{"formula": "short-circuited Nb(110)/Pca2_1-Hf0.5Zr0.5O2(001)/Nb(110) heterostructure", "case": "8 cation planes thick, ordered alloy, bcc Nb strained to fit the film, abrupt single-domain model, polarization counted from cubic fluorite, at the interface that the polarization points away from", "xc": "r2SCAN+rVV10", "remark": "not checked against measurements", "areal density of contacts from the film's O to the electrode's Nb [per nm²]": 22.7, "shortest length of contacts from the film's O to the electrode's Nb [Å]": 2.11, "mean length of contacts from the film's O to the electrode's Nb [Å]": 2.24, "areal density of contacts from the film's Zr to the electrode's Nb [per nm²]": 15.1, "shortest length of contacts from the film's Zr to the electrode's Nb [Å]": 2.90, "mean length of contacts from the film's Zr to the electrode's Nb [Å]": 3.57}
{"formula": "aqueous [FeCl3(OH)]⁻", "case": "tetrahedral, sextet", "xc": "ωB97M-V/SMD//B3LYP-D4 with 12 explicit outer waters", "total intrinsic atomic orbital charge on the outer waters [e]": -0.16}
{"formula": "a-InGaZnO4 (cooling rate 270 K/ps)", "case": "O atom (neighbours Ga at 1.82 Å (which has 3 O), Ga at 1.89 Å (4 O), In at 2.11 Å (6 O); 2.33 Å from the defect) at an O vacancy (charge +1; the missing O was bonded to 1 In, 1 Ga and 2 Zn; nearest metals Ga at 1.8 Å, Zn at 2.1 Å, In at 2.3 Å, Zn at 2.7 Å and Ga at 3.5 Å)", "xc": "DFT-r2SCAN", "remark": "a learned potential made the glass; it may ionize in a larger cell; this form is never the stable one in HSE06", "net s spin on the atom (in its PAW sphere) [electrons]": 0.007, "net p spin on the atom (in its PAW sphere) [electrons]": 0.033}
{"formula": "the reaction AlF* → Al* + F* on Al/Ir-terminated IrAl(110)", "xc": "r2SCAN+rVV10//rev-vdW-DF2", "remark": "the same calculation in rev-vdW-DF2 missed its lab check", "activation barrier from the adsorbed reactant [eV]": 1.90, "energy of the transition state relative to the gas-phase reactant [eV]": -1.89}
{"formula": "gas-phase dissociative ionization e⁻ + ZrF4(PMe3) → ZrF3(PMe3) + F⁺ + 2 e⁻", "xc": "PBE0-D3(BJ)//ωB97X-D3(BJ)", "remark": "not checked against measurements", "thermochemical threshold energy at 0 K [eV]": 23.93}
{"formula": "Au cluster with 2 atoms on Ru(0001)", "case": "unreacted adsorbed state", "xc": "r2SCAN+rVV10", "remark": "this method missed its lab check; the program warned about an electronic state", "energy of the heaped or upright form less the flat-lying form [eV]": 1.98}
{"formula": "amorphous SiO2 with 4.1 OH per nm²", "case": "reaction [C4H7O2]* + HfCl4 → Cl* + [C4H7O2]HfCl3 at a full inhibitor layer of butanoic acid (bound by nPrCOOH + OH* → C4H7O2* + H2O; 3.4 per nm²), 1.45 nm² cell, gas at 10 Pa", "xc": "transition-state theory on HSE06-D3(BJ)//r2SCAN+rVV10", "remark": "not checked against measurements; one patch of a glass that a learned potential made; the separated products may be too high; the slab has a lower form; with estimated vibrations", "Arrhenius activation energy of desorption of the gaseous product (250 °C) [eV]": 1.66, "log10 of the rate constant of desorption of the gaseous product in s⁻¹ (250 °C)": 4.0}
{"formula": "reaction VOF(g) → VF(g) + O(g)", "xc": "B2GP-PLYP-D3(BJ)//ωB97X-D3(BJ)", "remark": "not checked against measurements", "bond dissociation energy at 0 K [eV]": 6.63}
{"formula": "amorphous In-Ga-O with In:Ga = 1:5", "case": "O atom (bonded to 1 In and 2 Ga at 1.90 to 2.14 Å), no defects, quench #1", "xc": "DFT-r2SCAN", "remark": "such values missed their lab check; a learned potential made the glass", "quadrupole coupling C_Q of ¹⁷O [MHz]": 4.09, "field-gradient asymmetry η": 0.58}
{"formula": "Mo(110), with half a layer of O in threefold hollows (2×1)", "case": "N atom (bonded to 3 C; one of 2 alike) of intact adsorbed 1,3-dimethylimidazol-2-ylidene, coverage 0.89 per nm²", "xc": "PBEsol ΔSCF on r2SCAN+rVV10 geometries", "remark": "not checked against measurements", "core-level N 1s binding-energy shift (relative to N bonded to 3 C in gaseous IMe, after adding the adsorbate-free surface's work function) [eV]": -0.06}
{"formula": "the reaction CH3N(CH2)CHCN(CH3)CH3* → CH3N(CH)CHCN(CH3)CH3* + H* on Co(0001)", "xc": "r2SCAN+rVV10//rev-vdW-DF2", "remark": "the same calculation in rev-vdW-DF2 missed its lab check", "activation barrier from the adsorbed reactant [eV]": 0.58}
{"formula": "CoSi2", "sg": "Fm-3m", "case": "Cr on Si's site", "xc": "DFT-PBEsol", "remark": "not checked against measurements", "formation energy relative to that of Cr's most stable site (extreme Co-rich limit, where a native defect costs no energy) [eV]": 1.04, "formation energy relative to that of Cr's most stable site (extreme Si-rich limit, where a native defect costs no energy) [eV]": 1.47, "formation energy relative to that of Cr's most stable site (chemical potentials midway between their two extremes) [eV]": 1.25}
{"formula": "neutral hydrolysis of the Si–H bond of SiGe in aqueous media (cluster model: SiH(GeH3)2–H)", "case": "in neat water with 3 additional explicit waters, direct route without adduct formation", "xc": "ωB97M-V/C-PCM//B3LYP-D4", "remark": "this method missed its lab check", "Gibbs energy barrier at 25 °C (largest rise from the reactants or any minimum reached first) [kJ/mol]": 138.3, "log10 of the Eyring rate per bond in s⁻¹ (25 °C, in pure water)": -11.4}
{"formula": "polar orthorhombic (Pca21) HfO2 with Ta on 12.5% of the cation sites and N on 6.25% of the anion sites", "case": "stress-free, one quasi-random Hf28Ta4O60N4 cell, single domain, axis 1 the long one and 3 along the polarization as counted from fluorite", "xc": "DFT-HSE06", "remark": "not checked against measurements", "piezoelectric constant d33 [pm/V]": -0.9, "piezoelectric constant d31 [pm/V]": -4.9, "piezoelectric constant d32 [pm/V]": -1.6, "piezoelectric constant d15 [pm/V]": -4.4, "piezoelectric constant d24 [pm/V]": 6.1, "piezoelectric constant d33,f of a clamped film (along c) [pm/V]": -2.69}
{"formula": "non-crystalline Si3N4 with 4.3 surface NH2 and 4.3 surface NH per square nanometer", "case": "reaction [CHO2]* + Ru(EtCp)2 → EtCp* + [CHO2]Ru(EtCp) (Ru(EtCp)2 = bis(ethylcyclopentadienyl)ruthenium) at a full inhibitor layer of HCOOH (bound by HCOOH + NH2* → CHO2* + NH3; 4.3 per nm²), less one molecule per cell,, 1.16 nm² periodic slab, gas held at 10 Pa", "xc": "transition-state theory on rev-vdW-DF2//r2SCAN+rVV10", "remark": "not checked against measurements; a higher saddle may lie on the way; crowded by its periodic images; from a constrained structure, not a true saddle; its edge-sharing tetrahedra may be unusually reactive; one patch of a glass that a learned potential made; the slab has a lower form; with estimated vibrations", "log10 of the net rate per site in s⁻¹, ignoring competing reactions (150 °C)": -39.9, "log10 of the net rate per site in s⁻¹, ignoring competing reactions (250 °C)": -32.6, "log10 of the net rate per site in s⁻¹, ignoring competing reactions (350 °C)": -27.6}
{"formula": "gas-phase ion-pair formation e⁻ + SiMe2(SiH3) → SiMe(SiH3)⁺ + CH3⁻ + e⁻", "xc": "r2SCAN-D4//ωB97X-D3(BJ)", "remark": "not checked against measurements", "thermochemical threshold energy at 0 K [eV]": 10.56}
{"formula": "Sc-substituted polar orthorhombic Hf0.5Zr0.5O2 with Sc on 6.25% of cation sites, having compensating vacancies on 1.56% and uncompensated vacancies on 3.12% of its O sites", "case": "0 GPa, one Hf15Zr15Sc2O61 quasirandom supercell, lowest of the unconstrained ferroelectric switching paths found, 32 formula units", "xc": "DFT-r2SCAN", "remark": "not checked against measurements; its saddle is one of uniform reversal; a path that begins at a vacancy wasn't tried", "switching barrier [meV per formula unit]": 43.5}
{"formula": "aqueous cleavage of the Si-O bond of Si(OH)2-O in the ring Si(OH)2O(SiH2O)3 (a cluster model of SiO2) by water (helped by H3PO4)", "case": "with 3 extra explicit water molecules and 1 M etchant, via an associative route", "xc": "r2SCAN-D4/SMD//B3LYP-D4", "remark": "this method missed its lab check; the change with temperature is unreliable", "log10 of the Eyring rate per bond in s⁻¹ (80 °C, 1 mol/L of etchant)": -1.8, "log10 of the Eyring rate per bond in s⁻¹ (160 °C, 1 mol/L of etchant)": -1.4}
{"formula": "gallium oxide", "sg": "C2/m", "case": "β-Ga₂O₃ prototype, setting b < c < a, β = 104°, tensile axis ∥ [010], other σ_ij = 0", "xc": "RPBE", "remark": "past the first instability in r2SCAN", "true tensile stress (at 10% tensile strain) [GPa]": 15.8, "true tensile stress (at 12.5% tensile strain) [GPa]": 17.7, "true tensile stress (at 15% tensile strain) [GPa]": 18.3, "true tensile stress (at 17.5% tensile strain) [GPa]": 18.3, "true tensile stress (at 20% tensile strain) [GPa]": 16.5}
{"formula": "F in place of one Cu atom 1.2 Å below the Cu(110) surface", "case": "F relaxes off the site", "xc": "RPBE on rescaled rev-vdW-DF2 geometries", "remark": "the same calculation in rev-vdW-DF2 missed its lab check on pure metals", "substitution energy (F taken from gaseous HF minus ½ H2, Cu returned to solid Cu) [eV]": 0.50, "segregation energy (from the like site 3.7 Å deep, negative if this site is favored) [eV]": -1.58}
{"formula": "Cu2O(100) surface bearing 5.6 bridging OH groups per nm², representing the native oxide of copper", "case": "reaction O-H* + Mo(NtBu)2(NMe2)2 → O-Mo(NtBu)2(NMe2)* + HNMe2 (Mo(NtBu)2(NMe2)2 = bis(tert-butylimido)bis(dimethylamido)molybdenum), surface cell area 1.43 nm²", "xc": "r2SCAN+rVV10", "length of the new Mo-O bond in the product [Å]": 1.91}
{"formula": "Sc_Al–Sc_Al pair at the 180° (10-10) domain wall in wurtzite AlN", "case": "zigzag inversion domain wall IDB*, charge 0, defect on sites (0.333, 0.667, 0) and (0.333, -0.333, 0) of the non-polar prototype cell, one defect in every 93 Å² of wall plane, wall held planar throughout its motion", "xc": "r2SCAN on r2SCAN+rVV10 geometries", "remark": "not checked against measurements", "barrier for the wall to step through the defect (easier direction) [eV]": 3.003, "barrier for the wall to step through the defect (harder direction) [eV]": 3.192, "highest overall climb for the wall to pass the defect (easier direction) [eV]": 3.198, "highest overall climb for the wall to pass the defect (harder direction) [eV]": 3.235, "barrier for the same area of wall without the defect [eV]": 3.110}
{"formula": "lone sodium atom on a free-standing one-layer 1T-SnS2 membrane with one missing S atom in the top face", "xc": "HSE06+rVV10 on r2SCAN+rVV10 geometries", "remark": "the same calculation in r2SCAN+rVV10 missed its lab check", "binding energy (at its deepest site, against the free atom, positive if bound) [eV]": 2.64, "energy relative to the free atom (at the transition state for passing through) [eV]": -0.49, "energy relative to an adatom on the pristine sheet (at its deepest site) [eV]": -0.44, "energy relative to an adatom on the pristine sheet (at the transition state for passing through) [eV]": 1.71}
{"formula": "gaseous GaMe(iPr)", "case": "name: isopropyl(methyl)gallium", "xc": "ωB97X-D3(BJ)", "shortest Ga-C distance (center to ligand) [Å]": 1.996, "longest Ga-C distance (center to ligand) [Å]": 2.015, "C-Ga-C angle [degrees]": 116}
{"formula": "amorphous indium gallium zinc oxide with an atomic ratio of In:Ga:Zn = 4:2:3", "case": "O atom (bonded to 2 In and 1 Zn; 3.13 Å from the defect) at an O vacancy (charge +2; the missing O was bonded to 2 In, 1 Ga and 1 Zn; nearest metals In at 2.0 Å, Zn at 2.3 Å, Ga at 2.3 Å, In at 2.7 Å and In at 3.4 Å)", "xc": "HSE06 on r2SCAN geometries", "remark": "such values missed their lab check; a learned potential made the glass; the structure isn't a minimum in HSE06", "quadrupole coupling C_Q of ¹⁷O [MHz]": 5.65}
{"formula": "rock salt AlN with Sc on 27.1% of the cation sites", "case": "stress-free, one quasi-random Al35Sc13N48 cell", "xc": "DFT-r2SCAN", "remark": "the same calculation in r2SCAN+rVV10 missed its lab check", "energy relative to the wurtzite phase [meV per formula unit]": 188.0}
{"formula": "Pt(CH2CHCH2)2 + AlCl3 → Pt(CH2CHCH2)Cl + Al(CH2CHCH2)Cl2 ligand-exchange transition state in the gas phase", "case": "2-step reaction in the singlet state, step 1", "xc": "ωB97X-D3(BJ)", "Pt-C distance (bond that the reaction breaks) [Å]": 2.15, "Pt-C Mayer bond order (bond that the reaction breaks)": 1.17, "Al-Cl distance (bond that the reaction breaks) [Å]": 2.18, "Al-Cl Mayer bond order (bond that the reaction breaks)": 0.92, "Pt-Cl distance (bond that the reaction forms) [Å]": 2.83, "Pt-Cl Mayer bond order (bond that the reaction forms)": 0.20}
{"formula": "amorphous In-Ga-Zn oxide (In:Ga:Zn = 2:2:1)", "case": "In atom (bonded to 5 O; 2.66 Å from the defect) at interstitial H (charge -1; as a hydroxyl; nearest metals Zn at 2.5 Å, Ga at 2.5 Å, In at 2.7 Å, Ga at 2.8 Å and Ga at 2.8 Å)", "xc": "DFT-r2SCAN", "remark": "such values missed their lab check, which had only other elements; a learned potential made the glass; metals trap two of the electrons, and in HSE06 such forms are almost never as stable as charge +1", "quadrupole coupling C_Q of ¹¹⁵In [MHz]": 264, "field-gradient asymmetry η": 0.66}
{"formula": "pair of neutral Si and Cu atoms in vacuum", "case": "lowest-energy electronic solution found", "xc": "scalar-relativistic r2SCAN", "highest occupied orbital energy (1.8 Å apart) [eV]": -4.59, "highest occupied orbital energy (2 Å apart) [eV]": -4.53}
{"formula": "pair of neutral He and Pt atoms in vacuum", "case": "zero of energy at infinitely separated atoms, lowest electronic state obtained", "xc": "scalar-relativistic CCSD(T)", "remark": "not checked against measurements; lacks spin-orbit coupling, which matters here", "interaction energy (1.2 Å apart) [eV]": 4.783, "interaction energy (1.3 Å apart) [eV]": 2.567, "interaction energy (1.4 Å apart) [eV]": 1.356, "interaction energy (1.5 Å apart) [eV]": 0.725, "interaction energy (1.6 Å apart) [eV]": 0.422, "interaction energy (1.8 Å apart) [eV]": 0.265}
{"formula": "amorphous indium gallium zinc oxide with an atomic ratio of In:Ga:Zn = 5:1:3", "case": "O atom (bonded to 4 In at 2.16 to 2.24 Å), no defects, quench #3", "xc": "r2SCAN with semicore states", "remark": "such values missed their lab check; a learned potential made the glass", "quadrupole coupling C_Q of ¹⁷O [MHz]": 2.29}
{"formula": "reaction iPr-dad* → CH3CH(CH3)NCHCNCH(CH3)CH3* + H* on Co/Si-terminated CoSi(100)", "case": "iPr-dad: 1,4-diisopropyl-1,4-diazabutadiene", "xc": "harmonic transition-state theory on r2SCAN+rVV10//rev-vdW-DF2", "remark": "the same calculation in rev-vdW-DF2 missed its lab check on barriers; the energy of spin polarization is rev-vdW-DF2's; the slab's lower magnetic state isn't used", "log10 of the forward rate constant in s⁻¹ (200 °C)": 9.4, "log10 of the forward rate constant in s⁻¹ (300 °C)": 10.2, "log10 of the forward rate constant in s⁻¹ (400 °C)": 10.7}